[vdW-DF-C09] NiNb2O6 (space group P-1), on the lattice of NiV2O6: net magnetic moment = 0.2 μB/atom
[DFT (PBEsol)] beta-Fe2PO5, -1% [110] uniaxial strain: net magnetic moment = 0.0 μB/atom
[r2SCAN meta-GGA] NaTlNiO2 (space group P21/c): net magnetic moment = 0.0 μB/atom
[WC] FePdNi2 (space group R3m), -3% [0001] uniaxial strain: net magnetic moment = 1.1 μB/atom
[LDA (VWN)] FePt2Ni9 (space group P4/mmm), +3% (110) biaxial strain, out-of-plane dimension fixed: net magnetic moment = 0.8 μB/atom
[PBE+U] Pb2NiVO6 (space group C2/m): net magnetic moment = 0.0 μB/atom
[r2SCAN meta-GGA] TlMnGe2O6 (space group C2/c): net magnetic moment = 0.4 μB/atom
[TPSS] Heusler LiNi2Sn, constrained to the MnNi2Sn lattice: net magnetic moment = 0.0 μB/atom